First-principles data

With DFT-PBEsol, we obtain for ordered Ba0.5Sr0.5Nb2O6 (space group P2/m) (remark: doubtful: the cell and its end members may not have kept one structure) a ΔH_mix relative to BaNb2O6 (Pbam) and SrNb2O6 (Pbam) of 3.588 meV/atom.